LiCd2BrCl4 in P-3m1, no. 164; r2SCAN, of the electrons alone, at long wavelengths; optical anisotropy Δn: 0.139; n: 1.786
cubic Na3PSe4 in I-43m; r2SCAN, of the electrons alone, at long wavelengths; optical anisotropy Δn: 0.000; n: 2.196